DFT results

Q: What does PBEsol (partly with r2SCAN force constants) + T-matrix and Boltzmann transport give for a substitutional hydrogen impurity at the phosphorus site in zincblende aluminum monophosphide (neutral charge state, relaxed off-site H, interstitial-vacancy-like configuration) (remark: the same calculation in r2SCAN missed its lab check)?
A: The threshold defect concentration (lowering the lattice thermal conductivity at 300 K by 10%) is 2.9e+18 cm⁻³ and the threshold defect concentration (lowering the lattice thermal conductivity at 300 K by 50%) is 5e+19 cm⁻³.

Task: estimate the r²SCAN result for interstitial H in amorphous In-Ga-Zn oxide (In:Ga:Zn = 2:1:1) (171-atom sample no. 7, Fermi level at the conduction band minimum, against ½H2) (remark: a learned potential made the glass; the activation energy is too high, to judge by measurements).
Answer: lowest formation energy plus long-range migration barrier (charge +1) -0.18 eV